According to r2SCAN with semicore states, an O atom (bonded to 2 In and 2 Zn at 2.07 to 2.19 Å) in melt-quenched amorphous InGaZnO₄ (quench rate 270 K/ps) (defect-free, melt-quenched sample 2) (remark: such values missed their lab check; a learned potential made the glass) has a quadrupole coupling C_Q of ¹⁷O of 3.19 MHz.